Computed values

| Compound | Case | Functional | Remark | lg(k/s⁻¹) at 200 °C | lg(k/s⁻¹) at 300 °C | lg(k/s⁻¹) at 400 °C |
|---|---|---|---|---|---|---|
| bulkward diffusion of F at C54-phase TiSi2(131) (Si/Ti termination) | axes a < b < c, the most weakly bound atom of an adsorbed layer of 9.5 F atoms/nm² (7 per cell), with the others left on the surface, from its most stable site on the surface to that up to 2.15 Å deep | rev-vdW-DF2 + harmonic transition-state theory | not checked against measurements; metastable, as a structure with a displaced host atom lies lower; rough, as the saddle is mainly a motion of other atoms; the saddle leads to a state with another adatom moved | -21.0 | -15.2 | -11.1 |